[PBEsol] Ga4Al2Sb3P3 in P3m1: volume = 24.4 Å³ per atom
[PET-OMat-S (machine-learned potential)] WNb2Mo3 in Cmmm (remark: without LO-TO splitting): highest zone-center phonon = 241 cm⁻¹
[r²SCAN] MgZnTe2 in I-42d: lattice constant a = 6.313 Å, lattice constant c = 12.50 Å, density = 4.599 g/cm³, mean distance to the nearest neighbour = 2.693 Å, mean distance from Mg to its 4 nearest neighbours = 2.793 Å
[HSE06] ZnIn3SbTe4 in P1: formation energy = -0.44 eV per atom